formula	case	functional	result
gaseous PtHMe3⁻	doublet, anion of: hydridotrimethylplatinum	ωB97X-D3(BJ)	Pt-H distance (center to ligand) 1.601 Å; shortest Pt-C distance (center to ligand) 2.076 Å; longest Pt-C distance (center to ligand) 2.119 Å; smallest C-Pt-C angle 90 degrees; largest C-Pt-C angle 178 degrees; smallest C-Pt-H angle 90 degrees
gaseous PtH2⁻	doublet, anion of: platinum dihydride	ωB97X-D3(BJ)	Pt-H distance (center to ligand) 1.621 Å; H-Pt-H angle 133 degrees
the gas-phase ligand exchange Pt(CH3)3Cp + BH3 → PtH(CH3)2Cp + BH2CH3	-	ωB97X-D3(BJ)	Pt-H distance (new bond in the first product) 1.54 Å; Pt-H Mayer bond order (new bond in the first product) 0.86; Hirshfeld charge on the Pt in the first product 0.42 e; B-C distance (new bond in the second product) 1.56 Å; B-C Mayer bond order (new bond in the second product) 1.16; Hirshfeld charge on the B in the second product 0.18 e